## amorphous In2O3, O atom (bonded to 4 In; 3.05 Å from the defect) at interstitial H (charge +1; as a hydroxyl; nearest metals In at 2.4 Å, In at 2.7 Å, In at 2.8 Å, In at 2.9 Å and In at 3.7 Å)
LAK on r2SCAN geometries results
remark: such values missed their lab check; a learned potential made the glass
C_Q(¹⁷O): -3.84 MHz

## non-crystalline Ga-Zn oxide of metal composition Ga:Zn = 2:1, O atom (bonded to 2 Ga and 1 Zn at 1.83 to 1.91 Å), defect-free, quenched sample 6
LAK on r2SCAN geometries results
remark: such values missed their lab check; a learned potential made the glass
C_Q(¹⁷O): 5.08 MHz